DFT results

formula  space group  case  method  remark  result
Ra₂TeF₂  I4/mmm  substitutional arsenic impurity at the tellurium site (AsTe), 1/5 substitution  DFT (LDA)  -  net spin magnetic moment per cell 1 Bohr magnetons; maximum site-projected spin moment 0.583 Bohr magnetons
MnCr₂GeS₆  R3  substitutional selenium impurity at the sulfur site (SeS) (site 2 of 2), 1/18 substitution  hybrid DFT (HSE06)  -  net spin magnetic moment per cell 27.91 Bohr magnetons; maximum site-projected spin moment 3.721 Bohr magnetons
CaSnO3  P21/c  N substituting for O (next to 1 Sn), 1 in 24  DFT (r2SCAN)  -  net spin magnetic moment per cell 1 Bohr magnetons; maximum site-projected spin moment 0.726 Bohr magnetons
Ba₂SrUO₆  R3̄  neutral barium vacancy (VBa), 30-atom simulation cell  EV93  -  net spin magnetic moment per cell 1.999 Bohr magnetons; maximum site-projected spin moment 0.161 Bohr magnetons
Ag₄SiSe₄  Cm  substitutional cobalt impurity at the silver site (CoAg) (site 2 of 3), 1/16 substitution  DFT (r2SCAN)  -  net spin magnetic moment per cell 2.001 Bohr magnetons; maximum site-projected spin moment 1.997 Bohr magnetons
Zn₇S₂Se₅  Cm  neutral zinc vacancy (VZn) (site 6 of 7), 42-atom simulation cell  WC  doubtful: the moment doesn't fit the electron count, so bands are partly filled on this k-mesh  net spin magnetic moment per cell 0.860 Bohr magnetons; maximum site-projected spin moment 0.172 Bohr magnetons
Li2CaBr4  C2/m  Te substituting for Br (3-fold site), 1 in 20  mBEEF  -  net spin magnetic moment per cell 1 Bohr magnetons; maximum site-projected spin moment 0.474 Bohr magnetons
ordered Ge₁.₅Si₁.₅N₄  P3  neutral nitrogen vacancy (VN) (site 6 of 8), 28-atom simulation cell  DFT (r2SCAN)  -  net spin magnetic moment per cell 0.999 Bohr magnetons; maximum site-projected spin moment 0.111 Bohr magnetons
beta-lutetium pyrosilicate  -  substitutional hafnium impurity at the lutetium site (HfLu), 1/6 substitution  PBEsol+SOC  -  net spin magnetic moment per cell 0.914 Bohr magnetons; largest absolute orbital contribution to an atom's magnetic moment 0.145 Bohr magnetons
Pb₆S₅Te  P3̄m1  neutral lead vacancy (VPb) (site 2 of 3), 36-atom simulation cell  MVS  doubtful  net spin magnetic moment per cell 0.256 Bohr magnetons; maximum site-projected spin moment 0.008 Bohr magnetons
Ti3CrN4  Pmmm  W substituting for Ti (site 2 of 2), 1 in 12  DFT (r2SCAN)  doubtful  net spin magnetic moment per cell 10.18 Bohr magnetons
Cd6HgSeTe6  R3m  Sb substituting for Te (site 4 of 6), 1 in 18  r2SCAN+D4  doubtful  net spin magnetic moment per cell 0.447 Bohr magnetons; maximum site-projected spin moment 0.074 Bohr magnetons